Calculations on BiCuP2Se6 (R-3) with r2SCAN+rVV10 yield a ρ_calc of 5.33 g/cm³, a decomposition energy (negative if stable) of 5 meV atom⁻¹ and a cohesive energy (E_coh) of 3.22 eV per atom.

Calculations on Cu2HgO4 (C2/m) with DFT (r2SCAN) yield a cell volume per atom of 14.3 Å³ per atom.

With Boltzmann equation in the hybrid HSE06, we obtain for ScB3O6 (Ibam) (temperature: 300) an average lattice thermal conductivity at 300 K (HSE06) of 6.34 W m-1 K-1, a lattice contribution to the thermal conductivity at 300 K, minimized over direction (Boltzmann equation, HSE06 hybrid functional) of 4.83 W m-1 K-1, a κ_L,max/κ_L,min at 300 K (HSE06, BTE) of 1.91, an average phonon linewidth-to-frequency ratio at 300 K from the Boltzmann transport equation with HSE06 of 2.27 % and a wave-like tunneling fraction of κ_L at 300 K from the Boltzmann transport equation with HSE06 of 9.71 %.

With DFT (r2SCAN), we obtain for TaMoN (P4/nmm) an energy width of the hyperbolic regime of 0.44 eV, a CIELAB chroma C*_ab of 10, a L* value of 79.2, an a* value of 2, a CIE b* of 10 and a smallest principal plasma frequency ħω_p of 2.05 eV.